* low-density non-crystalline InGaZnO4 (mass density 4.75 g/cm³), O atom (bonded to 3 In and 1 Zn; 3.89 Å from the defect) at an O vacancy holding one H (charge -1; as H on metal; the missing O was bonded to 1 In, 1 Ga and 2 Zn; nearest metals Zn at 1.7 Å, Ga at 2.0 Å, Zn at 2.3 Å, In at 2.5 Å and Zn at 3.2 Å): r2SCAN (remark: not checked against measurements; a learned potential made the glass; it may ionize in a larger cell; metals trap two of the electrons, and in HSE06 such forms are almost never as stable as charge +1; without the cell's charged background, about 0.2 eV higher per unit of positive charge; with the core hole its sign may differ) initial-state O 1s binding-energy shift (relative to its element's mean in the defect-free film) -0.05 eV, initial-state O 1s binding-energy shift (relative to the same atom without the defect) -0.04 eV